formula; symmetry; case; method; remark; result
h-BN; P6_3/mmc; pair made of substitutional Mg on the B site and B on the N site, at the measured lattice, charge 0, spin 1/2, about C1 symmetry, nucleus: B with 2 N at 1.42 to 1.47 Å and 1 B at 1.61 Å, 1.61 Å from the atom with the most spin, mean of 2 alike; r2SCAN on HSE06 geometries; -; "nuclear quadrupole coupling constant of ¹¹B 4.02 MHz; atomic spin population (Voronoi partitioning) 0.055 electrons"
Ru(0001) (clean); -; band of the symmetric C-H stretch of CH3 bonded to O (one mode per cell) at the reacting site before the step OMe* → H2C=O* + H* (earlier: OMe is adsorbed alone), in-plane cell area of 1.0 nm²; PBEsol; not checked against measurements; I_IR per cell (E ⊥ surface) 18 km/mol